Simulation summary

- monoclinic Cs3Sc(BO3)2 (P21), (100) surface: r2SCAN specific surface energy 0.32 J/m²
- monoclinic LaSbO (P21/m): Meep, on r2SCAN contrast for dense lines and spaces on the mask 96.9 %, mask ΔBF between two pitches 7.3 nm
- triclinic Mg2Cr2VO2(PO4)3 (P1), temperature: 600: HSE06 (remark: without scattering by spins) lattice thermal conductivity along the most conductive direction at 600 K from the Boltzmann transport equation with HSE06 2.85 W/(m K), mean lattice contribution to the thermal conductivity at 600 K with all elements monoisotopic (Boltzmann equation, HSE06) 2.58 W/(m K), a-axis lattice thermal conductivity at 600 K (BTE, HSE06) 2.80 W/(m K), phononic thermal conductivity κph parallel to the crystallographic b axis at 600 K from the BTE at the HSE06 level 2.74 W/(m K), phonon thermal conductivity along c at 600 K from Boltzmann transport calculations with the HSE06 hybrid functional 2.32 W/(m K)
- alpha-KNO3 (Pnma): r2SCAN enthalpy of formation -1.06 eV/atom; vs lab value: formation enthalpy -119 kcal/mol (prismatic)